Si0.5Ge0.5(100)-(2×1) surface with one H on each dimer atom, after Br has replaced 0.8 H per nm², cell area 1.23 nm² | r²SCAN+rVV10 (remark: one random arrangement of the alloy; this method missed its lab check on level shifts) | highest occupied state of the slab relative to the vacuum level: -5.23 eV | E_CBM − E_vac of the slab: -3.79 eV
a-SiO2 (4.1 Si-CH3/nm²), etch step (*O)3Si(CH3) + HF(g) + HF(g) → (*O)3SiF + CH4(g) + HF(g) (HF replacing CH3, with a second HF as the proton's relay), four-coordinate Si site, Si-O = 1.61/1.64/1.66 Å and Si-C = 1.84 Å in the initial state, 1.84 Å bond dissociates, 1.45 nm² periodic cell | r²SCAN+rVV10 (remark: may include the release of crowding strain; one patch of a glass that a learned potential made; one site of one small amorphous model) | top of the slab's occupied states relative to vacuum at the end of the step, with any evolved gas removed: -7.38 eV | bottom of the slab's unoccupied states relative to vacuum at the end of the step, with any evolved gas removed: -1.39 eV | dipole moment change Δμz per cell (z pointing out of the surface, after minus before the step, any volatile product removed): -0.24 e Å
H-terminated Si(100)-(2×1) (one H per dimer atom), etch step (*O)(*Si)(*SiH)SiH + F2(g) → (*O)(*SiH)SiHF + *SiF (F2 breaking the Si-Si back bond; O inserted in one of its back bonds), in-plane cell area of 1.18 nm² | r²SCAN+rVV10 (remark: its k-points omit Γ, so the gap may be too wide) | HOMO level of the slab before the etch step (E_vac = 0): -5.34 eV | slab LUMO energy vs. vacuum before the reaction step: -3.49 eV | top of the slab's occupied states relative to vacuum at the end of the step, with any evolved gas removed: -5.47 eV | bottom of the slab's unoccupied states relative to vacuum at the end of the step, with any evolved gas removed: -3.62 eV
Ge(111), with one H on each top Ge atom, etch step (*Ge)3GeH + HCl(g) → (*Ge)2GeHCl + *GeH (HCl breaking the Ge-Ge back bond), 1.25 nm² cell | r²SCAN+rVV10 (remark: its k-points omit Γ, so the gap may be too wide) | HOMO level of the slab before the etch step (E_vac = 0): -4.69 eV | slab LUMO energy vs. vacuum before the reaction step: -3.21 eV